First-principles data

rhombohedral Al3InN4 (R3m), Ga incorporated on the Al sublattice (site 1 of 3), 1 of 12 replaced; r²SCAN; theoretical largest gap near EF 1.665 eV; theoretical energy separation between the highest filled and lowest empty states 1.665 eV
rhombohedral AlY4Zn3 (R-3m), (10-10) surface plane, t_film = 7.2 Å; HSE (remark: doubtful: it includes the strain energy of another functional's geometry); surface energy 1.30 J m-2
tetragonal GaPdY2 (P4/mmm), Al incorporated on the Ga sublattice, 1 of 8 replaced; HSE; density of electronic states g(E) within roughly 0.4 eV on either side of the Fermi level 0.458 states/eV per atom
tetragonal cadmium indate (CdIn2O4) (I41/amd), Te incorporated on the Cd sublattice, 1 of 4 replaced; GGA-PBEsol; substitution energy 2.62 eV
monoclinic Au2Ca2GaMg3 (Cm); r²SCAN; density of electronic states g(E) within roughly 0.2 eV on either side of the Fermi level 0.465 states/eV per atom
monoclinic NbO6SnTa (Cm), (010) surface plane, t_film = 3.8 Å; LDA (remark: doubtful: it includes the strain energy of another functional's geometry); surface energy 0.73 J m-2
hexagonal CuInLa (P-62m), (10-10) surface plane, t_film = 12.9 Å; HSE (remark: doubtful: it includes the strain energy of another functional's geometry); surface energy 1.09 J m-2
Hf4Ti2PdSb (Pm); r²SCAN; average distance d_avg from Ti to the 14 nearest atoms 3.118 Å; average distance d_avg from Hf to the 14 nearest atoms 3.124 Å
trigonal C4Nb2SiTa (P3m1); HSE; density of electronic states g(E) within roughly 0.4 eV on either side of the Fermi level 0.342 states/eV per atom
orthorhombic Pb3SeTe2 (Pmmn), (010) surface plane, t_film = 12.7 Å; rSCAN; IP 4.73 eV
A15 Nb3Rh, Mo incorporated on the Nb sublattice, 1 of 24 replaced; r²SCAN; density of electronic states g(E) within roughly 0.4 eV on either side of the Fermi level 0.853 states/eV per atom
orthorhombic AlCa2Pt3Si4 (C222), Ni incorporated on the Pt sublattice (4-fold site), 1 of 9 replaced; HSE; density of electronic states g(E) within roughly 0.4 eV on either side of the Fermi level 0.293 states/eV per atom